Computed values

HSE06+D3(BJ) run on MgZnSiO4 [Imma], neutral O interstitial, 28 atoms/cell finished: computed largest E_g near the Fermi energy = 5.038 eV, computed energy of the lowest unoccupied state relative to the highest occupied state = 5.038 eV